Task: estimate the PET-MAD-S 1.6 (machine-learned potential) result for triclinic yttrium aluminum indium fluoride YAlIn2F8 (P-1).
Answer: Hill shear modulus 18.63 GPa, isotropic Young's modulus in the Voigt–Reuss–Hill (VRH) scheme 45.64 GPa, highest Γ-point phonon frequency of the simulation cell 585.7 cm⁻¹, Hill-averaged Poisson ratio 0.225, longitudinal wave velocity of the polycrystalline aggregate 3.451 km s⁻¹ and S-wave velocity of the polycrystalline material 2.056 km s⁻¹

Q: What does r2SCAN give for orthorhombic silver selenide Ag2Se (P2_12_12_1)?
A: The highest Γ-point phonon frequency of the simulation cell is 174.4 cm⁻¹.